First-principles data

According to r2SCAN+rVV10, tetragonal (P42/nmc) HfO2 co-doped with Gd on 6.25% and Ce on 3.12% of the cation sites, with compensating vacancies on 1.56% of the O sites (stress-free, one quasi-random Hf29Gd2CeO63 cell) (remark: the tetragonal cell is distorted, and is tetragonal only on average) has a density of 10.258 g/cm3.
According to r2SCAN, substitutional P on the Si site in β-Si3N4 (P63/m, #176) (charge +1) has an on-site force constant of P along the softest direction of 41.9 eV/Å², an intermediate principal value of the onsite force-constant tensor Φ_ii of the phosphorus atom of 45.7 eV/Å² and an on-site force constant of P along the stiffest direction of 47.3 eV/Å².
According to r2SCAN+rVV10, a top La atom (originally bonded to 8 Cl) carrying 2 NH3 on LaCl3(10-10) (1.96 nm² cell) (remark: a state may be metastable) has a Bader charge of the La atom of 2.18 e, a Σq_Bader over the ligands of 0.15 e, a displacement of the La atom toward the vacuum of 0.42 Å, a minimum La-surface bond length of 2.94 Å and a number of surface atoms still bonded to the La atom of 8.
At the HSE06 level, O on C's site next to a vacancy of C in 4H-SiC (P63mc) (4H polytype, charge +1, spin 1/2, on the hexagonal site of C and the quasi-cubic site of C, about Cs symmetry, nucleus: Si with 4 C at 1.88 to 1.93 Å, 3.12 Å from the atom with the most spin, mean of 2 alike) (remark: rough, as it's sensitive to the k-mesh; the isotropic part lacks core polarization) shows an A_iso(²⁹Si) of -6.51 MHz and an anisotropic ²⁹Si hyperfine constant b (A∥ = a + 2b) of -1.03 MHz.
At the PBE0-D3(BJ) level, gaseous [SnBr4]2 shows a Sn-Br bond length (central atom to ligand) of 2.446 Å, an intrinsic atomic orbital charge on the central Sn of 1.02 e, a net Bader charge on the Sn center of 1.76 e and a through-space distance between the two central atoms of 5.209 Å.
At the harmonic transition-state theory on rev-vdW-DF2 level, the reaction RhCl(CO)2* → Rh(CO)2* + Cl* on Rh(111) precovered with 6.0 NH per nm² (1.01 nm² cell) (remark: this method missed its lab check on clean surfaces' barriers; the layer rearranges into a higher form than its reference, and a lower one may exist; the barrier may be too high, as the path starts above the reactants' lowest state; the saddle has no imaginary mode on a rigid slab; may be too fast, as any rise to the separated fragments isn't counted) shows a log10(k_f/s⁻¹) at 200 °C of 6.2, a log10(k_f/s⁻¹) at 300 °C of 7.5 and a log10(k_f/s⁻¹) at 400 °C of 8.4.
At the rev-vdW-DF2 level, N/Ti-terminated TiN(100) with adsorbed Ti(HBr)(NH)Br2 (remark: this method missed its lab check; some starts fell apart, so it may be short-lived) shows a formation energy relative to Ti(s), HBr(g), NH3(g) and H2(g) of -5.67 eV.
According to HSE06 ΔSCF on r2SCAN+rVV10 geometries, a surface Al atom (bonded to 5 O, and to Cl of the adsorbate; 2.0 Å below the adsorbate-free surface's top heavy atom) beside the adsorbed product of the step O-H* + HfCl4 → O-HfCl3* + HCl on amorphous Al2O3 with 7.2 OH per nm² (coverage 0.90 per nm²) (remark: its lab check passed, but had no case like this; one small patch, and a learned potential made the glass; the surface is metastable, as it has a lower form; the product may have lower forms) has an Al 2p3/2 BE shift from the substrate signal of 0.49 eV.
At the optB86b-vdW on r2SCAN geometries level, vacancy-mediated Mg diffusion in cubic RuAl (Pm-3m, #221) (on Ru's site, paired with a vacancy of Ru) (remark: not checked against measurements; an upper bound; activation energies built on it missed their lab check) shows an E_m (3D) of 2.23 eV and a maximum saddle-point energy of the dopant-moving jumps, with the lowest dopant–vacancy pair as zero of 1.57 eV.
At the rev-vdW-DF2 level, Ge2H6 adsorbed on bare Cu(111) (coverage 1.14 per nm², intact) (remark: partly dissociated, with a bond stretched by over 18%; at best metastable, as a reacted form is lower in r2SCAN+rVV10) shows a shortest Ge(adsorbate)-Cu(surface) bond length of 2.42 Å.
According to PBEsol + Landauer transport, Sn solute at the (10-11)[1-210] STGB in hcp Ru (substituting for Ru, 7.6 solute atoms per nm²) (remark: the same calculation in r2SCAN missed its lab check on pure metals' clean boundaries; may not be converged) has a solute contribution to the specific grain boundary resistance of 0.975 fΩ m², a specific resistance (resistance × area) of 1.26 fΩ m², a mean electron reflectivity of 67.1 % and a Landauer conductance per unit cross-sectional area of 0.5328 ×10¹⁵ S/m².
According to LDA, Ca-Si co-doped wurtzite Al0.67Sc0.33N with 4.17% Ca and 4.17% Si on the cation sites (stress-free, one quasi-random Al28Sc16Si2Ca2N48 cell) (remark: the same calculation in HSE06 missed its lab check) has a calculated band gap (counting any defect levels) of 2.83 eV.